Q: What does r²SCAN give for Cd$_{5}$Ru$_{6}$P (Immm) (at 5 GPa)?
A: The lattice constant a is 4.363 Å, the cell parameter along the b axis is 6.558 Å, the cell length c is 13.02 Å, the mass per unit volume is 10.69 g cm⁻³, the average distance from each atom to its closest neighbor is 2.530 Å and the minimum distance from Cd to its nearest neighbors is 2.643 Å.

Task: estimate the HISS+SOC result for HgAg$_{2}$GeS$_{2}$Se$_{2}$ (Fmm2).
Answer: computed band-gap energy 1.19 eV

Task: estimate the PBEsol result for MnCd2 (P4/mmm) (remark: not the ground state).
Answer: wavenumber of the lowest-lying optical phonon at the Brillouin zone centre (negative if imaginary) 52.15 1/cm

Q: What does PET-OMat-S (machine-learned potential) give for MoSbO$_{5}$ (C2/c) (at 4 GPa)?
A: The average volume per atom is 12.2 Å³ per atom.

Task: estimate the r²SCAN result for MnFe4 (C2/m) (+3.6% biaxial strain in the (001) plane).
Answer: electronic DOS in a window of about ±0.2 eV centered on the Fermi energy 0.792 states/eV per atom, spin polarization ratio near the Fermi energy -46.35 % and maximum spin magnetic moment on a single atom 3.304 μ_B

Q: What does PBEsol give for SnMoV$_{2}$ (Ama2) (+1.5% biaxial strain in the (010) plane)?
A: The strain energy per atom is 6.243 meV/atom and the average in-plane normal stress (+ tensile, − compressive) is 4.364 GPa.

Q: What does rVV10 give for C31H19N3 (Cc) (at 4.5 GPa)?
A: The longest H–neighbour distance in the first coordination sphere is 1.091 Å and the volumetric change is -16.71 %.

Q: What does PBEsol give for LiNaK$_{4}$B$_{2}$P$_{4}$ (Cm)?
A: The photon energy at which the absorption coefficient reaches 10 μm⁻¹ is 2.297 eV, the power reflection coefficient at 589 nm is 27.84 %, the RI at 589 nm is 3.229, the extinction coefficient at 589 nm is 0.121, the RI at 193 nm is 1.613 and the extinction coefficient at 193 nm is 1.599.

Task: estimate the OFR2 result for In$_{8}$As$_{3}$Sb$_{5}$ (C222).
Answer: electronic DOS in a window of about ±0.4 eV centered on the Fermi energy 0.423 states/eV per atom

Q: What does HSE06 give for Al$_{4}$CoSc$_{2}$Ge$_{2}$ (I4/mmm) (-1.2% biaxial strain in the (100) plane)?
A: The average volume per atom is 16.4 Å³ per atom.

Task: estimate the HSE06+SOC result for CaBa$_{2}$Sb$_{2}$ (P-3m1).
Answer: computed lowest direct bandgap 1.016 eV

Task: estimate the HSE06 result for AlAuSiSe$_{4}$ (I-4).
Answer: conduction-band effective mass 0.19 m0